{"formula": "gaseous FeCp2", "case": "name: bis(cyclopentadienyl)iron", "xc": "ωB97M-V//ωB97X-D3(BJ)", "adiabatic ionisation potential (AIP) [eV]": 6.44}
{"formula": "wurtzite GaN", "sg": "P63mc", "case": "As on N's site next to a vacancy of N, in the lowest form on its migration path", "xc": "HSE06 hybrid DFT", "remark": "a rival form or path lies close; not checked against measurements", "relaxation volume for q = +1, EF at the VBM [Å^3]": 16.1, "relaxation volume (charge state +1, electron reservoir at the CBM) [Å^3]": 22.2}
{"formula": "Pt", "sg": "Fm-3m", "case": "Mo on Pt's site", "xc": "DFT (PBEsol)", "remark": "this method missed its lab check", "defect relaxation volume [Å^3]": -0.3, "slope of the defect formation energy versus biaxial strain in the (111) plane (tensile positive) [meV/%]": 4, "slope of defect formation energy vs. axial tensile strain, uniaxial stress in the [100] direction [meV/%]": 1}
{"formula": "amorphous mixed oxide of indium, gallium and zinc in the atomic proportions 1:3:2", "case": "In atom (bonded to 5 O; 2.60 Å from the defect) at interstitial H (charge +1; as a hydroxyl; nearest metals Zn at 2.4 Å, Zn at 2.5 Å, In at 2.6 Å, Zn at 2.7 Å and Zn at 3.0 Å)", "xc": "HSE06 on r2SCAN geometries", "remark": "such values missed their lab check, which had only other elements; a learned potential made the glass", "QCC C_Q for In-115 [MHz]": -279}